DFT results

DFT (r2SCAN) gives a neutral Co-site vacancy (next to 4 Co, 6 Ni and 2 Ru) in Ni3Co4Ru (space group Pmmm) (periodic cell with 32 atoms) a density of states within about 0.4 eV of the Fermi level of 0.902 states/eV per atom, a spin polarisation near the Fermi level of -54.29 %, a net spin moment of the cell of 43.7 μB and a largest spin moment on one atom of 2.104 μB.

hybrid DFT (HSE06) gives Rh6Zr5Sc (space group Cmmm) a density of states within about 0.4 eV of the Fermi level of 0.731 states/eV per atom.

DFT (r2SCAN) gives neutral antisite Cu on the Pd sublattice (5-fold site) in Al4CuPd3La2 (space group P-4m2) (periodic cell with 30 atoms) a density of states within about 0.4 eV of the Fermi level of 0.667 states/eV per atom.

MS-B86bl predicts that Zr at the vanadium position in CV2 (space group P-3m1) (sublattice concentration 1/18) has a density of states within about 0.4 eV of the Fermi level of 0.590 states/eV per atom.

DFT-PBEsol predicts that La2PdZn (space group P21/m) has a density of states within about 0.4 eV of the Fermi level of 0.984 states/eV per atom.

DFT (r2SCAN) predicts that NiMgP (space group P4/nmm) has a density of states within about 0.4 eV of the Fermi level of 0.527 states/eV per atom.

DFT-PBEsol predicts that ZnFeLa2C (space group P4/mmm) has a density of states within about 0.4 eV of the Fermi level of 0.703 states/eV per atom, a shear modulus (Hill average) of 43.79 GPa, a Young's modulus (Hill average) of 113.7 GPa, an elastic constant C11 of 184.7 GPa, an elastic constant C12 of 34.62 GPa and an elastic constant C13 of 32.13 GPa.

DFT-PBEsol gives La at the Sr position in Zn2IrSr (space group R3m) (sublattice concentration 1/8) (remark: doubtful) a density of states within about 0.4 eV of the Fermi level of 0.469 states/eV per atom.

hybrid DFT (HSE06) gives In3Ga3PSb5 (space group Pmm2) a density of states within about 0.4 eV of the Fermi level of 0.020 states/eV per atom.

HISS predicts that Ni2Ti13 (space group P-1) has a density of states within about 0.4 eV of the Fermi level of 0.558 states/eV per atom.

hybrid DFT (HSE06) predicts that a neutral Cu-site vacancy (4-fold site) in Ga4Cu3IrSr2 (space group P-4m2) (periodic cell with 30 atoms) has a density of states within about 0.4 eV of the Fermi level of 0.404 states/eV per atom.

r2SCAN+SOC predicts that ScTaCr4 (space group F-43m) has a density of states within about 0.4 eV of the Fermi level of 0.601 states/eV per atom.

DFT (r2SCAN) predicts that Ta2VMn2Co (space group Cmcm) has a density of states within about 0.4 eV of the Fermi level of 1.195 states/eV per atom and an energy of mixing from Ta2VMn3 and Ta2VCo3 in the P63/mmc structure of 83.72 meV/atom.

r2SCAN+SOC predicts that WRu6Al5 (space group Cmmm) has a density of states within about 0.4 eV of the Fermi level of 0.491 states/eV per atom.

rVV10 gives a neutral Mo-site vacancy (site 3 of 3) in Mo3TiTe8 (space group Pmm2) (periodic cell with 24 atoms) a density of states within about 0.4 eV of the Fermi level of 0.456 states/eV per atom.

DFT-PBEsol predicts that Sr2MgCu3As4 (space group P-4m2) has a density of states within about 0.4 eV of the Fermi level of 0.163 states/eV per atom.